LAK predicts that SrInSn [P63/mmc] (remark: doubtful: it includes the strain energy of another functional's geometry) has a formation energy per atom of -0.52 eV/atom.
MACE-MPA-0+D3(BJ) (machine-learned potential) gives a neutral vacancy on the Si sublattice (site 2 of 3) in GeO₈Si₃ [Pmmm] (36-atom supercell, elemental reference states) a ΔE_f of 13.94 eV.
optB88-vdW gives the (110) surface plane of half-Heusler GePtTi [F-43m] (d_slab = 12.5 Å) an ionization potential of 4.55 eV.
GGA-PBE predicts that the (11-20) surface plane of Al₄As₂PSb [P3m1] (d_slab = 6.1 Å) has an ionization potential of 5.16 eV.
GGA-PBEsol predicts that Zr substituting for Ta in L12 TaCo3 [Pm-3m] (1 in 8) has a substitutional energy of 0.40 eV.
r2SCAN meta-GGA predicts that the (110) surface of NbCo2Al [P4/mmm] (5.9 Å film) has a γ_surf of 2.47 J/m^2.
GGA-PBE predicts that Ga3Al2As3P2 [Cm] has a cell volume per atom of 22.6 A^3/atom.
GGA-PBEsol gives a neutral Rh-on-Ga antisite in Rh5Ga2As [Pbam] (32-atom cell) an average nearest-neighbor outward relaxation at the defect site of 0.011 Å and a maximum host-atom displacement of 0.114 Å.